Calculated properties

B at an interstitial site (B$_{i}$) in hawleyite (cadmium sulfide) was studied in DD-RSH-CAM, where its shortest B–S bond length, q = +3 equals 1.83 Å, its shortest B–S bond length, q = +1 equals 1.66 Å and its shortest B–S bond length, q = 0 equals 1.71 Å.
MoO2Cl2 adsorbed on a full inhibitor layer of 3-hexyne (bound by hexyne → C6H9* + ½ H2; 2.7 per nm²), less one molecule per cell, on bare copper(111) (1.48 nm² of surface per supercell) was studied in transition-state theory on rev-vdW-DF2//r2SCAN+rVV10 (remark: not checked against measurements; with estimated vibrations), where its k$_B$ T² d ln k$_{des}$/dT for molecular desorption at 400 °C equals 1.11 eV, its log10 of the first-order rate constant for molecular desorption in s⁻¹ at 250 °C equals 6.7, its log10 of the first-order rate constant for molecular desorption in s⁻¹ at 400 °C equals 9.1 and its log10 of the first-order rate constant for molecular desorption in s⁻¹ at 550 °C equals 10.6.
Within r²SCAN, a Zn atom (bonded to 4 O; 3.85 Å from the defect) at interstitial H (charge -1; as H on metal; nearest metals In at 1.9 Å, In at 2.1 Å, In at 2.9 Å, In at 3.2 Å and In at 3.7 Å) in amorphous In-Ga-Zn-O (In:Ga:Zn = 3:1:1) (remark: not checked against measurements; a learned potential made the glass; usually not the lowest form at this charge; includes a lasting rearrangement of the glass; without the cell's charged background, about 0.2 eV higher per unit of positive charge; with the core hole its sign may differ) is found to have an initial-state Zn 1s core-level binding energy shift relative to the Zn average in the defect-free film of -0.39 eV and a change in the atom's initial-state Zn 1s binding energy on introducing the defect of -0.12 eV.
Within r2SCAN with HSE06 band edges, Cu at an interstitial site (Cu$_{i}$) in rock-salt magnesium oxide (optimal growth conditions for doping, Cu at 0 eV on a chemical-potential scale where the pure element is 0) (remark: a lower state may be missing; not checked against measurements) is found to have a formation energy in the +2 charge state with the Fermi level at the valence band maximum of 2.45 eV, a formation energy in the +1 charge state with the Fermi level at the valence band maximum of 3.63 eV and an E$_{form}$ (E$_F$ at midgap) of 6.90 eV.
P42/nmc tetragonal HfO$_2$, Mg on 3.12% of cation sites, compensating O vacancies on 1.56% of O sites (in-plane cell vectors of the polar phase's (111) plane scaled by 0% biaxial strain, own orientation of lowest energy, one special quasi-random Hf$_{31}$MgO$_{63}$ cell) was studied in r2SCAN+rVV10 (remark: not checked against measurements; the tetragonal cell is distorted, and is tetragonal only on average), where its ⟨ε$_∞$⟩ equals 4.67.
Within GGA-PBEsol, Sc-substituted GaN in the rocksalt structure (Sc cation-site fraction 12.5%) (relaxed lattice parameters and positions (zero stress), one Ga$_{42}$Sc$_6$N$_{48}$ SQS, no configurational averaging) (remark: the same calculation in r2SCAN+rVV10 missed its lab check) is found to have an energy relative to the wurtzite-type (B4) structure of 636.1 meV per formula unit.
Na on Al's site in α-Al2O3 (R-3c) (charge -2) was studied in r²SCAN (remark: such values missed their lab check, which had only other elements), where its ΔE$_B$(Al 2p) w.r.t. perfect bulk (initial-state approx., 1 atom, 2.7 Å from defect center) equals -1.15 eV, its Al 2p core-electron binding energy shift ΔCEBE referenced to defect-free bulk (initial-state model, mean of 3 atoms at a distance of 2.8 Å from the defect centre) equals -0.98 eV and its Al 2p core-electron binding energy shift ΔCEBE referenced to defect-free bulk (initial-state model, mean of 3 atoms at a distance of 3.1 Å from the defect centre) equals -0.90 eV.
A hydroxyl's O at interstitial H (charge -1; with two electrons trapped on metals) in amorphous In-Zn oxide (In:Zn = 1:3) was studied in LAK ΔSCF on r2SCAN geometries (remark: a learned potential made the glass; without the cell's charged background, about 0.2 eV higher per unit of positive charge; most sites may ionize in a larger cell; some sites include a lasting rearrangement of the glass; most sites are probably less stable than at charge +1), where its O 1s BE shift vs. the defect-free film's O mean (average of 16 sites) equals 1.07 eV, its lowest of 16 site-resolved oxygen 1s binding-energy shifts, with the oxygen mean in the defect-free film taken as zero equals 0.25 eV, its O 1s BE shift vs. the defect-free film's O mean (highest of 16 sites) equals 1.89 eV, its O 1s core-level binding energy shift relative to the O average in the defect-free film, averaged over the 8 sites bonded to 1 In and 2 Zn equals 1.22 eV and its O 1s XPS binding-energy shift from the element's average in the defect-free film (mean over the 3 sites 3-fold coordinated by Zn) equals 0.70 eV.
An ordered monolayer of the amine C10H6F17N (R-NH2 → RNH2*, R = 1H,1H,2H,2H-perfluorodecyl) on clean monoclinic HfO$_2$(001) (1.9 molecules/nm², 1 per cell) was studied in rev-vdW-DF2, where its number of gauche dihedrals in the tail chains equals 0 per cell, its average number of bonds between adsorbate and surface, N$_b$ equals 1 per molecule and its N(molecule)–Hf(surface) bond length equals 2.36 Å.
ZrO$_2$ with molybdenum on 12.5% of its cation sites and charge-compensating vacancies on 6.25% of its cation sites, in the polar orthorhombic Pca2_1 phase (relaxed lattice parameters and positions (zero stress), one Zr$_{26}$Mo$_4$O$_{64}$ SQS, no configurational averaging) was studied in HSE (remark: the polar phase is strongly distorted), where its mean static dielectric constant at fixed strain equals 30.6, its static dielectric constant along the long a axis at fixed strain equals 21.5, its static dielectric tensor component ε$_{22}$ at constant strain equals 31.8 and its ε$_c$ at fixed strain (static, polar axis) equals 38.4.
Within HSE, oxygen interstitial close to the amorphous SiO$_2$/amorphous InGaZnO$_4$ interface (3.2 Å into the amorphous InGaZnO4 from interface 2, bonded to 2 In + 1 O at charge +1, bonded to 3 In + 1 Zn at charge -2) (remark: one site in one model; one charge is only metastable; the glass itself may hold the carrier; includes a wider rearrangement of the stack; this method missed its lab check; includes rebonding) is found to have an E − E$_V$ of amorphous InGaZnO$_4$ for the vertical -1 → 0 transition of 0.08 eV, a lattice relaxation energy following the vertical -1 → 0 transition of 3.02 eV and a total mass-weighted displacement, 0/-1 of 21.4 amu^½ Å.
Within PBE0-D3(BJ)/SMD//B3LYP-D4, Si-O bond breaking by HF(aq) plus H$_3$O⁺(aq) in SiO$_2$ modeled as a SiF$_3$-OSi(OH)F$_2$ cluster (1 M pre-complexed etchant, +3 explicit H2O, associative route) (remark: this method missed its lab check) is found to have a G$_{rel}$ of the product complex (25 °C, reference: infinitely separated reactants) of 35.9 kJ mol⁻¹.